DFT results

formula, symmetry, system, functional, remark, E_surf [J/m^2]
Hf₃Zr₃GaSb₂, "P-62m, hexagonal", "(10-10) surface plane, d_slab = 19.5 Å", HSE06 hybrid DFT, doubtful: it includes the strain energy of another functional's geometry, 1.83
ScTiSi, P4/nmm, "(001) surface, 21.5 Å film", WC, doubtful: it includes the strain energy of another functional's geometry, 1.10
Pd₄P, "I4₁/a, tetragonal", "(1 1 0) surface plane, d_slab = 7.2 Å", MACE-MPA-0 (machine-learned potential), -, 1.19
LiAgMoO4, I-4, "(100) surface, 12.6 Å film", PET-MAD-S 1.6 (machine-learned potential), -, 0.33
Hf2CoN2, I4/mmm, "(001) surface, 17.4 Å film", PET-OMat-S (machine-learned potential), -, 1.28
uranium nitride chloride, "P4/nmm, tetragonal", "(1 0 0) surface plane, d_slab = 3.8 Å", MS1, doubtful: it includes the strain energy of another functional's geometry, 0.38
Rh8Al, I4/mmm, "(110) surface, 5.7 Å film", PET-OMAD-S (machine-learned potential), -, 2.43
Pb2CdSTe2, P-3m1, "(11-20) surface, 10.8 Å film", DFT-LDA, doubtful: it includes the strain energy of another functional's geometry, 0.42
SrPtGa₃, "Cmcm, orthorhombic", "(1 0 0) surface plane, d_slab = 6.3 Å", rev-vdW-DF2, doubtful: it includes the strain energy of another functional's geometry, 1.17
Ta₄IrCo, "P4/mcc, tetragonal", "(1 0 1) surface plane, d_slab = 5.9 Å", DFT-LDA, doubtful: it includes the strain energy of another functional's geometry, 3.32
Mn₃Co₅Ni₂, "P4/mmm, tetragonal", "(1 1 0) surface plane, d_slab = 6.9 Å", DFT (PBEsol), not the ground state, 2.93
V₅Co, "Cmmm, orthorhombic", "(0 1 0) surface plane, d_slab = 6.1 Å", DFT (PBEsol), -, 3.21
V-phase Sc₂AlSi₂, -, "(1 0 0) surface plane, d_slab = 13.1 Å", HSE06 hybrid DFT, doubtful: it includes the strain energy of another functional's geometry, 1.54
MgHfAs₂, "R-3m, rhombohedral", "(11-20) surface plane, d_slab = 5.7 Å", DFT (PBEsol), -, 1.38
PtAgO₂, "C2/m, monoclinic", "(0 1 0) surface plane, d_slab = 7.7 Å", HISS, doubtful: it includes the strain energy of another functional's geometry, 2.42
beta-sodium azide, -, "(10-10) surface plane, d_slab = 7.4 Å", DFT (PBEsol), -, 0.43
PtCu₂, "I4₁/amd, tetragonal", "(0 0 1) surface plane, d_slab = 5.6 Å", MEAM (force field), -, 2.01
IrPtGe₂, "P2₁/m, monoclinic", "(0 0 1) surface plane, d_slab = 6.2 Å", r²SCAN+SOC, doubtful: it includes the strain energy of another functional's geometry, 1.42
Ni₃Cu₂Al, "P-3m1, trigonal", "(0001) surface plane, d_slab = 6.2 Å", DFT (PBEsol), -, 2.19
ZrCu₃, "P6₃/mmc, hexagonal", "(0001) surface plane, d_slab = 10.4 Å", HSE06 hybrid DFT, doubtful: it includes the strain energy of another functional's geometry, 1.70
WSi2C3, Imm2, "(010) surface, 4.8 Å film", DFT (PBEsol), -, 1.60
ZrTi₂WN₂, "Amm2, orthorhombic", "(0 1 0) surface plane, d_slab = 3.5 Å", r2SCAN meta-GGA, -, 2.28
Fr₃As, "P6₃/mmc, hexagonal", "(0001) surface plane, d_slab = 11.3 Å", HISS, doubtful: it includes the strain energy of another functional's geometry, 0.14
Pt3Pd2Ga, C2/m, "(010) surface, 12.5 Å film", r2SCAN meta-GGA, -, 1.79
VFe₄AlSi₂, "R-3m, rhombohedral", "(11-20) surface plane, d_slab = 9.8 Å", DFT (PBEsol), -, 2.83
Fe2TlSe2, I4/mmm, "(100) surface, 7.2 Å film", r2SCAN meta-GGA, -, 0.40
MoCoNi₂Si₅, "I-4m2, tetragonal", "(1 0 0) surface plane, d_slab = 5.6 Å", DFT (PBEsol), -, 1.94
CsS3, P-1, "(010) surface, 9.1 Å film", r2SCAN meta-GGA, -, 0.11
Y₂Sc₃, "I4/mmm, tetragonal", "(1 1 0) surface plane, d_slab = 7.1 Å", PET-OMAD-S (machine-learned potential), -, 0.98
MgZn₂SSe₂, "I-4m2, tetragonal", "(1 0 0) surface plane, d_slab = 9.9 Å", r2SCAN meta-GGA, -, 0.48
Cu₂GeS₂Te, "Imm2, orthorhombic", "(1 0 0) surface plane, d_slab = 7.8 Å", HSE06 hybrid DFT, doubtful: it includes the strain energy of another functional's geometry, 0.31
LaYS2, R-3m, "(11-20) surface, 5.9 Å film", r2SCAN meta-GGA, -, 1.10